Simulation summary

Formula, System, Functional, Remark, net Bader charge of the adsorbate [e], Vacuum level shift ΔE_vac due to adsorption [eV]
acetic acid adsorbed on bare amorphous InGaZnO4, "coverage 0.86 per nm², intact", r²SCAN+rVV10, "one small patch, and a learned potential made the glass; at best metastable, as a reacted form is lower in r2SCAN+rVV10", 0.00, -0.52